According to r²SCAN+rVV10 shifted to the HSE06 gap, Na3PmBi2Te6 (#12) (remark: 4f levels left out) has a calculated offset of the absorption onset above the band gap of 0.20 eV, an energy at which direct absorption first reaches 10 per micrometre of 2.50 eV, an optical absorption coefficient for vertical transitions at a wavelength of 589 nm of 0.00 per μm and an ideal solar cell efficiency η (thickness L = 0.5 μm, direct absorption) of 12.3 %.

At the r²SCAN+rVV10 shifted to the HSE06 gap level, 2H-molybdenum(IV) selenide shows a calculated offset of the absorption onset above the band gap of 0.40 eV, an energy at which direct absorption first reaches 10 per micrometre of 1.90 eV, an optical absorption coefficient for vertical transitions at a wavelength of 589 nm of 14 per μm and an ideal solar cell efficiency η (thickness L = 0.5 μm, direct absorption) of 18.9 %.

At the r²SCAN+rVV10 shifted to the HSE06 gap level, C13H9AgN4O3 (#9) shows a calculated offset of the absorption onset above the band gap of 0.07 eV, an energy at which direct absorption first reaches 10 per micrometre of 3.56 eV, an optical absorption coefficient for vertical transitions at a wavelength of 589 nm of 0.00 per μm and an ideal solar cell efficiency η (thickness L = 0.5 μm, direct absorption) of 7.7 %.

According to r²SCAN shifted to the HSE06 gap with spin–orbit coupling, PbPdCl4 (#119) has a calculated offset of the absorption onset above the band gap of 0.55 eV, an energy at which direct absorption first reaches 10 per micrometre of 4.06 eV, an optical absorption coefficient for vertical transitions at a wavelength of 589 nm of 0.00 per μm and an ideal solar cell efficiency η (thickness L = 0.5 μm, direct absorption) of 4.3 %.

According to r²SCAN+rVV10 shifted to the HSE06 gap, RbNaAgSb (P21/m) has a calculated offset of the absorption onset above the band gap of 0.49 eV, an energy at which direct absorption first reaches 10 per micrometre of 2.18 eV, an optical absorption coefficient for vertical transitions at a wavelength of 589 nm of 9.7 per μm and an ideal solar cell efficiency η (thickness L = 0.5 μm, direct absorption) of 19.2 %.

At the r²SCAN shifted to the HSE06 gap level, Na4CuPd3O8 (#12) shows a calculated offset of the absorption onset above the band gap of 0.37 eV, an energy at which direct absorption first reaches 10 per micrometre of 2.91 eV, an optical absorption coefficient for vertical transitions at a wavelength of 589 nm of 0.00 per μm and an ideal solar cell efficiency η (thickness L = 0.5 μm, direct absorption) of 8.9 %.

At the r²SCAN+U shifted to the HSE06 gap level, Fe6O7F5 (#5) shows a calculated offset of the absorption onset above the band gap of 0.37 eV, an energy at which direct absorption first reaches 10 per micrometre of 2.18 eV, an optical absorption coefficient for vertical transitions at a wavelength of 589 nm of 0.00 per μm and an ideal solar cell efficiency η (thickness L = 0.5 μm, direct absorption) of 15.3 %.

At the r²SCAN+rVV10 shifted to the HSE06 gap level, Rb3HfS3 (#12) shows a calculated offset of the absorption onset above the band gap of 0.22 eV, an energy at which direct absorption first reaches 10 per micrometre of 1.11 eV, an optical absorption coefficient for vertical transitions at a wavelength of 589 nm of 5.3 per μm and an ideal solar cell efficiency η (thickness L = 0.5 μm, direct absorption) of 20.9 %.

At the r²SCAN+U+rVV10 shifted to the HSE06 gap level, CsMgTiBr6 (#5) shows a calculated offset of the absorption onset above the band gap of 1.13 eV, an energy at which direct absorption first reaches 10 per micrometre of 4.01 eV, an optical absorption coefficient for vertical transitions at a wavelength of 589 nm of 0.00 per μm and an ideal solar cell efficiency η (thickness L = 0.5 μm, direct absorption) of 1.9 %.

According to r²SCAN+rVV10 shifted to the HSE06 gap, Rb3LiU3Se8 (R-3m) has a calculated offset of the absorption onset above the band gap of 0.04 eV, an energy at which direct absorption first reaches 10 per micrometre of 2.32 eV, an optical absorption coefficient for vertical transitions at a wavelength of 589 nm of 0.00 per μm and an ideal solar cell efficiency η (thickness L = 0.5 μm, direct absorption) of 16.6 %.

At the r²SCAN+rVV10 shifted to the HSE06 gap level, CsAsPo2 (#166) shows a calculated offset of the absorption onset above the band gap of 0.24 eV, an energy at which direct absorption first reaches 10 per micrometre of 1.16 eV, an optical absorption coefficient for vertical transitions at a wavelength of 589 nm of 59 per μm and an ideal solar cell efficiency η (thickness L = 0.5 μm, direct absorption) of 9.4 %.

According to r²SCAN+rVV10 shifted to the HSE06 gap, C22H12N2O2S (#2) has a calculated offset of the absorption onset above the band gap of 0.02 eV, an energy at which direct absorption first reaches 10 per micrometre of 2.12 eV, an optical absorption coefficient for vertical transitions at a wavelength of 589 nm of 8.9 per μm and an ideal solar cell efficiency η (thickness L = 0.5 μm, direct absorption) of 22.6 %.

According to r²SCAN shifted to the HSE06 gap, YBi2O4At (#123) has a calculated offset of the absorption onset above the band gap of 0.65 eV, an energy at which direct absorption first reaches 10 per micrometre of 3.20 eV, an optical absorption coefficient for vertical transitions at a wavelength of 589 nm of 3.5 per μm and an ideal solar cell efficiency η (thickness L = 0.5 μm, direct absorption) of 14.4 %.

According to r²SCAN+rVV10 shifted to the HSE06 gap, Ba2CeZnSe5 (#36) has a calculated offset of the absorption onset above the band gap of 0.49 eV, an energy at which direct absorption first reaches 10 per micrometre of 2.45 eV, an optical absorption coefficient for vertical transitions at a wavelength of 589 nm of 2.0 per μm and an ideal solar cell efficiency η (thickness L = 0.5 μm, direct absorption) of 17.1 %.

At the r²SCAN+U shifted to the HSE06 gap level, Na3Ni3IO8 (#166) shows a calculated offset of the absorption onset above the band gap of 0.91 eV, an energy at which direct absorption first reaches 10 per micrometre of 5.19 eV, an optical absorption coefficient for vertical transitions at a wavelength of 589 nm of 0.00 per μm and an ideal solar cell efficiency η (thickness L = 0.5 μm, direct absorption) of 3.4 %.

At the r²SCAN+rVV10 shifted to the HSE06 gap level, ordered Ba2AsI0.5Br0.5 (#10) shows a calculated offset of the absorption onset above the band gap of 0.06 eV, an energy at which direct absorption first reaches 10 per micrometre of 2.47 eV, an optical absorption coefficient for vertical transitions at a wavelength of 589 nm of 6.6 per μm and an ideal solar cell efficiency η (thickness L = 0.5 μm, direct absorption) of 26.4 %.

At the r²SCAN+rVV10 shifted to the HSE06 gap level, C10H7Cu3I2N2S (#12) shows a calculated offset of the absorption onset above the band gap of 0.10 eV, an energy at which direct absorption first reaches 10 per micrometre of 2.74 eV, an optical absorption coefficient for vertical transitions at a wavelength of 589 nm of 0.00 per μm and an ideal solar cell efficiency η (thickness L = 0.5 μm, direct absorption) of 11.6 %.

According to r²SCAN+rVV10 shifted to the HSE06 gap, BiSF (P3m1) has a calculated offset of the absorption onset above the band gap of 0.07 eV, an energy at which direct absorption first reaches 10 per micrometre of 3.18 eV, an optical absorption coefficient for vertical transitions at a wavelength of 589 nm of 0.00 per μm and an ideal solar cell efficiency η (thickness L = 0.5 μm, direct absorption) of 17.6 %.

At the r²SCAN+U shifted to the HSE06 gap level, Cu2MnAsO6 (#1) shows a calculated offset of the absorption onset above the band gap of 0.24 eV, an energy at which direct absorption first reaches 10 per micrometre of 1.34 eV, an optical absorption coefficient for vertical transitions at a wavelength of 589 nm of 31 per μm and an ideal solar cell efficiency η (thickness L = 0.5 μm, direct absorption) of 24.5 %.

According to r²SCAN+rVV10 shifted to the HSE06 gap, RbLiPuS3 (#63) has a calculated offset of the absorption onset above the band gap of 0.60 eV, an energy at which direct absorption first reaches 10 per micrometre of 2.24 eV, an optical absorption coefficient for vertical transitions at a wavelength of 589 nm of 0.16 per μm and an ideal solar cell efficiency η (thickness L = 0.5 μm, direct absorption) of 13.5 %.

At the r²SCAN+rVV10 shifted to the HSE06 gap level, Ca3Te2Se (#164) shows a calculated offset of the absorption onset above the band gap of 1.08 eV, an energy at which direct absorption first reaches 10 per micrometre of 3.61 eV, an optical absorption coefficient for vertical transitions at a wavelength of 589 nm of 0.00 per μm and an ideal solar cell efficiency η (thickness L = 0.5 μm, direct absorption) of 1.2 %.

According to r²SCAN+rVV10 shifted to the HSE06 gap, Cs6Au2H3Cl (#12) has a calculated offset of the absorption onset above the band gap of 0.48 eV, an energy at which direct absorption first reaches 10 per micrometre of 2.22 eV, an optical absorption coefficient for vertical transitions at a wavelength of 589 nm of 0.31 per μm and an ideal solar cell efficiency η (thickness L = 0.5 μm, direct absorption) of 15.5 %.

At the r²SCAN shifted to the HSE06 gap with spin–orbit coupling level, Tl3NbSe3S (#160) shows a calculated offset of the absorption onset above the band gap of 0.20 eV, an energy at which direct absorption first reaches 10 per micrometre of 2.77 eV, an optical absorption coefficient for vertical transitions at a wavelength of 589 nm of 0.00 per μm and an ideal solar cell efficiency η (thickness L = 0.5 μm, direct absorption) of 12.6 %.

At the r²SCAN shifted to the HSE06 gap level, Li4Ca3Sn2N6 (#12) shows a calculated offset of the absorption onset above the band gap of 0.16 eV, an energy at which direct absorption first reaches 10 per micrometre of 3.40 eV, an optical absorption coefficient for vertical transitions at a wavelength of 589 nm of 0.00 per μm and an ideal solar cell efficiency η (thickness L = 0.5 μm, direct absorption) of 10.6 %.